Computed values

Q: What does r2SCAN + SOC give for ZnS (P63mc, #186)?
A: The r2SCAN gap with the coupling is 2.69 eV.
In experiments on ZnS (phase not stated), the band gap is 3.6 eV (bulk).

Q: What does r2SCAN+rVV10 give for NbTi2Se6 (C2/m, #12) (remark: metallic, and in good metals electrons carry most of the heat)?
A: The bulk over shear modulus is 1.98, the longitudinal sound speed is 3.41 km/s, the transverse sound speed is 1.87 km/s, the mean sound speed is 2.09 km/s, the Debye temperature is 220 K and the minimum lattice thermal conductivity is 0.50 W/(m K).

Task: estimate the DFT (r2SCAN) result for Pt3BaP (P4/nmm, #129).
Answer: electrons per atom (filled shells, Ba 5p) 6.0, band centre from the Fermi level (filled shells, Ba 5p) -12.76 eV, electrons per atom (filled shells, Pt 5d) 9.1, band centre from the Fermi level (filled shells, Pt 5d) -3.13 eV, electrons per atom (filled shells, P 3p) 3.7 and band centre from the Fermi level (filled shells, P 3p) -5.01 eV

Task: estimate the r2SCAN+rVV10 result for PaRb3Se4 (Cmmm, #65).
Answer: hole mass (along c) 0.97 m_e, hole mass (along b) 1.2 m_e and hole mass (along a) 1.4 m_e

Task: estimate the DFT (r2SCAN) result for AuAgSc (I4mm, #107) (remark: metallic, and in good metals electrons carry most of the heat).
Answer: electronic thermal conductivity by Wiedemann Franz at 300 K 73 W/(m K), bulk over shear modulus 2.48, longitudinal sound speed 4.10 km/s, transverse sound speed 2.10 km/s, mean sound speed 2.35 km/s, Debye temperature 265 K and minimum lattice thermal conductivity 0.66 W/(m K)

Task: estimate the DFT (r2SCAN) result for Zn2Ni15Ca2 (R-3m, #166).
Answer: electrons per atom (filled shells, Ni 3d) 8.9, band centre from the Fermi level (filled shells, Ni 3d) -2.00 eV, electrons per atom (filled shells, Zn 3d) 10 and band centre from the Fermi level (filled shells, Zn 3d) -7.56 eV

Task: estimate the r2SCAN+rVV10 shifted to the HSE06 gap result for HfTl2Cl4F2 (C2/m, #12).
Answer: refractive index at 589 nm (at 44° from c) 1.90, refractive index at 589 nm (along b) 2.00 and refractive index at 589 nm (at 33° from a) 2.05

Task: estimate the DFT (r2SCAN) result for In4Au6Ba (P-6, #174).
Answer: nearest neighbours (Au–In) 2.72 Å and nearest neighbours (Ba–Au) 3.48 Å

Task: estimate the DFT (r2SCAN) result for Co2SrB2 (I4/mmm, #139).
Answer: reflectance (450 nm) 30 %, reflectance (550 nm) 40 %, reflectance (633 nm) 44 % and reflectance (650 nm) 43 %

Task: estimate the r2SCAN+U result for CsUNb2O8 (P-3m1).
Answer: nearest neighbours (Nb–O) 1.74 Å, nearest neighbours (U–O) 2.14 Å and nearest neighbours (Cs–O) 3.31 Å

Q: What does DFT (r2SCAN) give for Sn (I41/amd, #141) (remark: elastically unstable)?
A: The elastic constant (C11) is 72.6 GPa, the elastic constant (C12) is 40.4 GPa, the elastic constant (C13) is 33.6 GPa, the elastic constant (C33) is 93.3 GPa, the elastic constant (C44) is -14.8 GPa and the elastic constant (C66) is 39.9 GPa.

Task: estimate the DFT (r2SCAN) result for Ga3Ca2Si (Pmm2, #25).
Answer: plasma frequency 3.54 eV, rms Fermi velocity 6.57 ×10⁵ m/s, resistivity times mean free path 26.6 ×10⁻¹⁶ Ω m², lowest plasma frequency 3.31 eV, highest plasma frequency 3.82 eV and resistivity times mean free path along best axis 23.0 ×10⁻¹⁶ Ω m²

Q: What does r2SCAN + SOC give for C14H20BClFeOSn (P-1)?
A: The r2SCAN gap with the coupling is 2.91 eV.

Task: estimate the r2SCAN+U shifted to the HSE06 gap result for SrCeInBr6 (P-31c).
Answer: refractive index at long wavelengths 1.75, electronic permittivity 3.07, refractive index at 589 nm 1.79, birefringence at long wavelengths 0.021, birefringence at 589 nm 0.022 and Abbe number 31

Q: What does r2SCAN+rVV10 give for Y3LaSr3Te8 (R-3m, #166)?
A: The plasma frequency is 2.92 eV, the rms Fermi velocity is 6.12 ×10⁵ m/s, the resistivity times mean free path is 36.0 ×10⁻¹⁶ Ω m², the lowest plasma frequency is 2.63 eV, the highest plasma frequency is 3.05 eV and the resistivity times mean free path along best axis is 34.0 ×10⁻¹⁶ Ω m².

Task: estimate the DFT (r2SCAN) result for PdPtCuGa (F-43m).
Answer: volume 13.8 Å³ per atom